{"compound": "RbInGeBr6", "space_group": "P312", "method": "DFT (PBEsol)", "electron band mass [m0]": 0.76}
{"compound": "BeZn2S2Se", "space_group": "I-4m2", "method": "r2SCAN meta-GGA", "electron band mass [m0]": 0.21}
{"compound": "SrSn2Te3", "space_group": "P-3m1", "method": "DFT (PBEsol)", "electron band mass [m0]": 0.16}
{"compound": "NaTlIn2Cl4", "space_group": "P2/m", "method": "r2SCAN+rVV10", "electron band mass [m0]": 0.49}
{"compound": "LuZnAsO", "space_group": "R-3m", "method": "r2SCAN meta-GGA", "electron band mass [m0]": 0.28}
{"compound": "Ga2S5", "space_group": "I4/m", "method": "rSCAN", "remark": "doubtful", "electron band mass [m0]": 0.34}
{"compound": "Pb2SnSSe2", "space_group": "I4mm", "method": "HSE06 hybrid DFT", "electron band mass [m0]": 0.31}
{"compound": "MgCd4O5", "space_group": "I-4", "method": "TASK", "electron band mass [m0]": 0.24}
{"compound": "Cs2RbBr3", "space_group": "P-3m1", "method": "DFT (PBEsol)", "electron band mass [m0]": 0.36}
{"compound": "ordered In0.4Al0.6P", "space_group": "Imm2", "method": "r2SCAN meta-GGA", "electron band mass [m0]": 0.34}
{"compound": "AgAlGeS4", "space_group": "I-4", "method": "WC", "electron band mass [m0]": 0.59}
{"compound": "BaAlInO4", "space_group": "P63", "method": "r2SCAN meta-GGA", "electron band mass [m0]": 0.43}